DFT results

- Ba2Mg4Ni2ZnCd [P4mm]: DFT-PBEsol lowest optical phonon at the zone centre (negative if imaginary) 26.93 cm⁻¹
- tetragonal Ta<sub>4</sub>WZr<sub>3</sub> [P4/mmm, #123]: PET-OMAD-S (machine-learned potential) lowest optical phonon at the zone centre (negative if imaginary) 40.96 cm⁻¹
- hexagonal AsNbNi [P-62m, #189]: DFT-PBEsol lowest optical phonon at the zone centre (negative if imaginary) 118.3 cm⁻¹
- orthorhombic Ag<sub>3</sub>BrI<sub>2</sub> [Imm2, #44]: DFT (LDA) lowest optical phonon at the zone centre (negative if imaginary) 18.13 cm⁻¹